We ran r2SCAN on HSE06 geometries on the N-Li pair (NO–LiMg) in magnesium oxide (charge +1, spin 1/2, about C1 symmetry, nucleus: O with 6 Mg at 2.09 to 2.16 Å, 2.77 Å from the atom with the most spin) (remark: this charge is never the stable one) and found that its atomic spin population (Voronoi partitioning) is 0.021 electrons.
We ran LAK ΔSCF on r2SCAN geometries on an O atom (of a hydroxyl; neighbours In at 2.24 Å (which has 6 O), In at 2.30 Å (6 O), In at 2.32 Å (5 O); H at 0.973 Å; 0.97 Å from the defect) at interstitial H (charge -1; as a hydroxyl; nearest metals In at 2.6 Å, In at 3.0 Å, In at 3.0 Å, In at 3.3 Å and In at 3.3 Å) in amorphous In-Zn oxide (In:Zn = 5:1) (remark: a learned potential made the glass; the structure isn't a minimum in HSE06; it may ionize in a larger cell; metals trap two of the electrons, and in HSE06 such forms are almost never as stable as charge +1; includes a lasting rearrangement of the glass; without the cell's charged background, about 0.2 eV higher per unit of positive charge) and found that its O 1s BE shift vs. mean O BE of the defect-free film is 2.03 eV.
We ran PBE0-D3(BJ)/SMD//B3LYP-D4 on the aqueous hydrolysis of the germanium model compound Ge(GeH₃)(OH)₂-GeH₃ at the Ge-Ge bond (2 further explicit waters, in pure water, direct path with no adduct) (remark: this method missed its lab check; ωB97M-V's barriers for Ge and SiGe are far above those from measured etch rates) and found that its effective activation Gibbs energy at 25 °C (maximum rise above the lowest preceding minimum, reactants included) is 141.3 kJ mol⁻¹ and its log10 of the per-bond transition state theory rate in s⁻¹ at 25 °C in pure H2O is -12.0.
We ran PBEsol on the band of the O-H stretch of weakly hydrogen-bonded OH bonded to Si (one mode per cell) at the reacting site after the step Y-O-H* + HfCl4 → Y-O-HfCl3* + HCl (earlier: YCp3 binds at O-H and loses Cp as CpH, then H2O replaces the grafted group's Cp with OH, releasing CpH (twice)) on α-cristobalite SiO2(101) with 4.9 single silanols per nm² (1.6 nm² cell) (remark: not checked against measurements; another conformer than in r2SCAN+rVV10; one OH had gained or lost an atom beforehand, which the equation doesn't show; the product may have lower forms) and found that its IR intensity per cell from the dynamic dipole normal to the surface is 240 km/mol.
When a ferroelectric o-phase (Pca21) ZrO₂ (111) layer between two grounded Ru (0001) contacts (6 cation planes thick, hcp Ru strained to fit the film, abrupt single-domain model, polarization counted from cubic fluorite, with 1 O added for each outermost cation at its top interface, polarized away from the top interface, at the interface that the polarization points toward) is calculated with r2SCAN+rVV10 (remark: not checked against measurements), the interface distance d from the film's terminal cations to the electrode's first atomic layer is 2.84 Å, the corrugation of the electrode plane nearest the film is 0.17 Å, the total Bader charge in the interface-side half of the electrode slab is -0.45 e/nm², the average Bader charge per O atom in the film's outermost O layer is -1.28 e and the maximum vertical offset Δz of the film's O from its outermost cations (positive toward the electrode) is 0.83 Å.
When a C atom (in C8H13Pt; bonded to 3 H and C) of reacted Pt(MeCp)Me3 (split into C8H13Pt (on Ge) and CH3 (on Ge)) on unpassivated germanium (100) in the p(2×2) tilted-dimer structure (coverage 0.78 per nm²) is calculated with r2SCAN ΔSCF on r2SCAN+rVV10 geometries (remark: its lab check passed, but had no case like this; other products may be lower), the C 1s core ionization energy (relative to the vacuum level of the surface with no adsorbate, calibrated using one experimental peak) is 290.36 eV.
We ran r2SCAN+rVV10 on N:HfO₂ (antipolar Pbca, N on 3.12% of anion sites, compensating V_O on 1.56% of O sites) (clamped to the polar phase's (001) plane at 0% biaxial strain, in its own lowest orientation, Hf32O61N2 cell) and found that its effective coordination number of Hf is 6.8, its average length of bonds to Hf is 2.136 Å, its effective coordination number of O is 3.4, its average length of bonds to O is 2.135 Å, its effective coordination number of N is 3.8 and its average length of bonds to N is 2.117 Å.
When the Te-Cu pair (TeAs–CuGa) in gallium arsenide (charge -1) is calculated with r²SCAN, the average Bader charge of 3 As atoms 3.0 Å from the defect center is -0.60 e, the average Bader charge of 3 Ga atoms 3.3 Å from the defect center is 0.64 e, the average Bader charge of 5 Ga atoms 4.1 Å from the defect center is 0.66 e and the average Bader charge of 3 Ga atoms 4.9 Å from the defect center is 0.66 e.
When an O atom (bonded to 3 In and 1 Zn; 3.96 Å from the defect) at an O vacancy (charge +2; the missing O was bonded to 3 In and 1 Zn; nearest metals In at 2.3 Å, In at 2.5 Å, In at 2.6 Å, In at 2.8 Å and Zn at 2.9 Å) in non-crystalline In-Zn oxide of metal composition In:Zn = 2:1 is calculated with LAK on r2SCAN geometries (remark: such values missed their lab check; a learned potential made the glass; includes a lasting rearrangement of the glass), the electric quadrupole coupling constant C_Q of the O-17 nucleus is 2.94 MHz.
We ran r²SCAN on an O atom (bonded to 1 Ga and 3 Zn; 3.58 Å from the defect) at interstitial H (charge -1; as H on metal; nearest metals Zn at 1.6 Å, Zn at 1.8 Å, Zn at 3.0 Å, Zn at 3.0 Å and Zn at 3.2 Å) in amorphous Ga-Zn oxide (Ga:Zn = 1:5) (remark: not checked against measurements; a learned potential made the glass; usually not the lowest form at this charge; without the cell's charged background, about 0.2 eV higher per unit of positive charge; with the core hole its sign may differ) and found that its initial-state O 1s core-level binding energy shift relative to the O average in the defect-free film is 0.37 eV and its initial-state O 1s core-level binding energy shift relative to the same atom in the defect-free structure is -0.09 eV.
When Al on Ga's site next to Fe on Ga's site in β-Ga2O3 (C2/m) (charge +1, spin 2, on the Ga site with 6 O at a mean 2.00 Å and the Ga site with 6 O at a mean 2.00 Å, about C1 symmetry, nucleus: Al with 6 O at 1.87 to 1.99 Å, part of the defect, 3.07 Å from the atom with the most spin) is calculated with HSE06 (remark: the ground state is unsure; the isotropic part lacks core polarization), the aluminum-27 A-tensor principal value closest to zero is 0.75 MHz, the intermediate-magnitude principal value of the ²⁷Al hyperfine tensor is 0.97 MHz and the largest-magnitude principal value of the ²⁷Al hyperfine tensor is 3.17 MHz.
We ran RPBE//rev-vdW-DF2 on TaCl₅ on CH₃-covered, Al-terminated Al₃Ta(110) (CH₃ coverage 7.2 nm⁻²) (1.4 nm² cell) (remark: the layer has a lower arrangement that the search missed; a rough estimate, and no saddle; the path's top lies elsewhere) and found that its molecular penetration barrier of the covering layer, gas-phase reference is 4.18 eV.
We ran r2SCAN ΔSCF on r2SCAN+rVV10 geometries on a Si atom (in SiH3; bonded to 3 H, and to Si of the surface) of the adsorbed product of the step Si-H* + SiH3(NiPr2) → Si-SiH3* + HNiPr2 on (100)-oriented Si₀.₅Ge₀.₅ in the 2×1 dimer reconstruction with one chemisorbed H at every dimer atom (coverage 0.82 per nm²) (remark: not checked against measurements; one random arrangement of the alloy; the product may have lower forms) and found that its chemical shift of the silicon 2p3/2 binding energy relative to silicon bound to 3 H and N in SiH₃(NiPr₂) vapour is -1.65 eV, its initial-state term of the Si 2p3/2 core-level shift versus Si with 3 H and N neighbours in SiH₃(NiPr₂) vapour is 0.37 eV and its screening (final-state) component of the Si 2p3/2 XPS shift relative to Si bonded to 3 H and N in free SiH₃(NiPr₂) molecules is -2.02 eV.
We ran r²SCAN on a Cl interstitial (Clᵢ) in titanium carbide (Fm3̄m, no. 225) (most stable site, Cl takes a site of C and pushes that atom out, Cl next to 6 Ti and 4 C, host C displaced off the lattice sites) and found that its nearest Cl–Ti separation is 2.36 Å, its nearest Cl–C separation is 3.03 Å and its distance from Cl to the nearest ideal C lattice site (vacant) is 0.04 Å.
We ran HSE06 on an O vacancy near the interface of monoclinic-phase ZrO₂(001) on an amorphous SiO₂ layer (5.9 Å into the monoclinic ZrO2 from interface 2, at a site bonded to 3 Zr) (remark: one site in one model; this method missed its lab check) and found that its ε_vert(+1→0) − E_VBM(monoclinic ZrO₂) is 5.07 eV, its E(q = 0, geometry of q = +1) − E(q = 0, relaxed geometry) is 0.90 eV, its ε_vert(0→+1) − E_VBM(monoclinic ZrO₂) is 3.14 eV, its E(q = +1, geometry of q = 0) − E(q = +1, relaxed geometry) is 1.02 eV and its ΔQ = (Σ m_i ΔR_i²)^½ between charge states +1 and 0 is 2.7 amu^½ Å.
When Mn on the Si site at the (101) twin boundary in MnP-type NiSi (0.99 solute atoms per nm²) is calculated with r2SCAN + Landauer transport (remark: this method missed its lab check on pure metals' clean boundaries; a lower structure may exist; what a magnetic solute adds depends strongly on the functional; may not be converged), the specific resistance, ↑ spin channel only is 4.08 fΩ m² and the specific resistance, ↓ spin channel only is 4.34 fΩ m².
We ran r2SCAN+rVV10 on the reaction Al-O + HCl → Al-Cl + H-O of one molecule with one Al-O bond in non-crystalline Al₃O₃N (at one 1.81 Å bond picked for a low transition state, with the attacked Al bonded to 4 O and 1 N, and the leaving O to 3 Al at angles of 102° and 130° to the bond) (remark: this method missed its lab check on reaction energies; a learned potential made the glass; other bonds change too; the search is unsure in glasses with a metal; the molecule falls apart with no barrier; the attacked bond doesn't fully break) and found that its Gibbs free energy of reaction at 25 °C with each gas at 1 bar is 1.69 eV, its Gibbs free energy of reaction at 400 °C with each gas at 1 bar is 2.30 eV and its Gibbs free energy of reaction at 900 °C with each gas at 1 bar is 3.08 eV.
We ran HSE06 on Ni replacing Ti (NiTi) in rutile (titanium dioxide) (charge +1, spin 1/2, about C1 symmetry, nucleus: O with 1 Ni at 1.88 Å and 2 Ti at 1.90 to 2.07 Å, 2.62 Å from the atom with the most spin) (remark: this charge is never the stable one; the ground state is unsure) and found that its p-projected spin magnetization within the atom's PAW sphere is 0.020 electrons.
We ran r²SCAN on N on O's site near the interface of monoclinic HfO2(001) on amorphous SiO2 (0.5 Å into the monoclinic HfO2 from interface 2, at a site bonded to 2 Hf + 1 Si) (remark: one site in one model; involves a charge at which the stack's own anions bond to each other; the same calculation in HSE06 missed its lab check) and found that its Fermi level above the monoclinic HfO₂ VBM at which charge states +2 and +1 have equal formation energy is 0.30 eV and its Fermi level above the monoclinic HfO₂ VBM at which charge states +1 and 0 have equal formation energy is 0.10 eV.
We ran LDA on ZnO:Ga with compensating cation vacancies, layered hexagonal with the layers fixed flat, cation-site fractions 8.33% Ga and 4.17% vacant (stress-free, one quasi-random Zn42Ga4O48 cell) and found that its unit-cell parameter a is 3.369 Å and its c lattice parameter is 4.397 Å.
When the reaction O-AlMeCl* + O → O-AlCl(CH2)* + OH (hydrogen abstraction by a radical; following O-H* + AlMe2Cl → O-AlMeCl* + CH4; the grafted Al is bonded to one O and two OH of the surface) on hydroxylated α-Al₂O₃(0001) (15.3 bridging OH nm⁻²) (1.37 nm² cell) is calculated with HSE06-D3(BJ)//r2SCAN+rVV10 (remark: not checked against measurements), the reaction energy after byproduct desorption, relative to the separated reactants is -0.19 eV, the energy of reaction with all products still adsorbed, relative to the isolated reactants is -0.67 eV and the gaseous product desorption energy is 0.49 eV.
We ran harmonic transition-state theory on rev-vdW-DF2 on the reaction Mo((CH3)3CN)2Cl2* → Mo((CH3)3CN)2Cl* + Cl* on Mo(110) precovered with 24.0 B per nm² (1.75 nm² cell) (remark: this method missed its lab check on clean surfaces' barriers; an adsorbed state may be short-lived; the barrier may be far too high, as the path may not begin at the reactant's lowest pose; the search may have missed a lower arrangement of the layer; no saddle was found on the path; may be too fast, as any rise to the separated fragments isn't counted) and found that its base-10 logarithm of the forward reaction rate constant in s⁻¹ at 200 °C is 4.5, its base-10 logarithm of the forward reaction rate constant in s⁻¹ at 300 °C is 6.4 and its base-10 logarithm of the forward reaction rate constant in s⁻¹ at 400 °C is 7.8.
We ran transition-state theory on rev-vdW-DF2 with r2SCAN+rVV10's prefactor on a single Ti adatom on 1L-MoSe₂ (remark: the same calculation in r2SCAN+rVV10 missed its lab check on barriers; a closer site of lower spin may have been missed) and found that its jump rate per path along the easiest diffusion direction at 25 °C is 31000 s⁻¹, its jump rate per path along the easiest diffusion direction at 100 °C is 1.7e+06 s⁻¹, its jump rate per path along the easiest diffusion direction at 250 °C is 1.5e+08 s⁻¹ and its jump rate per path along the easiest diffusion direction at 400 °C is 1.9e+09 s⁻¹.
When Rh(CH₂CHCH₂)(CO)₂ on MnP-type RhSi(011) (axes b < a < c), Si termination, precovered with 12.6 Si per nm² (1.58 nm² cell) is calculated with r2SCAN+rVV10//rev-vdW-DF2 (remark: the same calculation in rev-vdW-DF2 missed its lab check on clean surfaces; an adsorbed state may be short-lived; the search may have missed a lower arrangement of the layer), the surface binding energy of the adsorbate, E_b (negative if bound) is -2.15 eV and the adsorption energy relative to that on the clean surface (positive = destabilized) is 1.00 eV.
When the band of the O-H stretch of hydrogen-bonded OH bonded to Ga and In (the higher in wavenumber of 2 such; one mode per cell) at the reacting site after the step O-H* + MoO2Cl2 → O-MoO2Cl* + HCl on amorphous InGaZnO4 with 6.9 OH per nm² (1.2 nm² cell) is calculated with rev-vdW-DF2 (remark: such values missed their lab check in r2SCAN+rVV10; one small patch, and a learned potential made the glass; the product may have lower forms), the harmonic vibrational wavenumber ν̃ is 3266 cm^-1.
We ran HISS on V_O near the HfSiO₄/Si(001) interface (4.0 Å into the amorphous HfSiO4 from interface 1, the upper (001) face of Si against HfSiO4, at a site bonded to 2 Hf + 1 Si, Fermi level at the VBM of Si, against O2 molecules) (remark: one site in one model; includes a wider rearrangement of the stack; a nearby site is lower; a lower state of another sort isn't counted; the defect moves or rebonds away from this site; not converged with the cell's size; a lower structure may be missing; not checked against measurements) and found that its formation energy of the defect with charge q = +2 is 4.16 eV.
We ran r2SCAN+rVV10 on r2SCAN geometries on tungsten interstitial in amorphous Al₃O₃N (charge +1, Fermi level at mid-gap, mean over cells' lowest sites) (remark: not checked against measurements; a learned potential made the glass) and found that its solution energy with bulk tungsten as the reference state is 4.65 eV and its solution energy relative to a free W atom is -3.70 eV.
When the Sc-F pair (ScGa–FN) in gallium nitride (net spin 0 μB at charge +2 and 1 μB at charge +1) is calculated with HISS (remark: one charge is never the lowest (negative U); one vibration describes it poorly; such values missed their lab check), the Huang–Rhys factor in charge state +2, starting from the geometry of charge state +1 is 50, the effective phonon energy ħΩ in charge state +2, along the +2/+1 configuration coordinate is 30 meV, the effective phonon energy ħΩ in charge state +1, along the +2/+1 configuration coordinate is 32 meV and the emission bandwidth at 0 K for hole capture by a center of charge +1 is 0.51 eV.
When a-InGaZnO (In:Ga:Zn = 4:2:3) with one O atom replaced by F (at an O site originally bonded to Zn at 1.94 Å, In at 2.12 Å, In at 2.24 Å, In at 2.28 Å) is calculated with HSE06 (relaxed in HSE06) (remark: a learned potential made the glass; not checked against measurements; one site in one model), the Fermi level, counted upwards from the conduction band minimum, at which the ion takes two electrons and parts into a neutral O vacancy and a distant ion (charge +1) is 0.47 eV.
We ran PBEsol on adsorbed O* on the (111) facet of aluminum (Fm3̄m, no. 225) (unreconstructed, with the B step (close-packed, with a triangular microfacet), on the vicinal (332) surface with terraces 13.1 Å wide, one O per 8.5 Å of step, with O at the step, in an hcp hollow, bonded to 2 Al of the terrace and 1 Al of the step's edge) and found that its vertical distance above the unrelaxed step edge is 0.72 Å, its lateral position relative to the bulk-terminated step edge (lower-terrace side positive) is -1.77 Å and its nearest O–Al separation is 1.84 Å.
We ran HSE06 on N on O's site next to N on O's site in α-quartz GeO2 (P3121) (charge +1, spin 1/2, about C1 symmetry, nucleus: Ge with 3 O at 1.71 to 1.74 Å and 1 N at 1.92 Å, 2.72 Å from the atom with the most spin) and found that its C_Q(⁷³Ge) is -37.2 MHz, its electric field gradient asymmetry parameter is 0.11, its atomic spin population (Voronoi partitioning) is 0.002 electrons, its s-orbital spin population in the atom's PAW sphere is -0.002 electrons, its p-projected spin magnetization within the atom's PAW sphere is -0.004 electrons and its atomic d spin population ρ_d (PAW sphere) is 0.003 electrons.
When an ordered monolayer of the carboxylic acid C11H5F17O2 (R-COOH → RCOO* + ½ H2, R = 1H,1H,2H,2H-perfluorodecyl) on bare ZrN(100) surface is calculated with BEEF-vdW on rev-vdW-DF2 geometries (remark: this kind of calculation missed its lab check), the energetically most favorable coverage on a per-molecule basis (out of 2.73, 3.18 and 3.82) is 3.18 molecules/nm².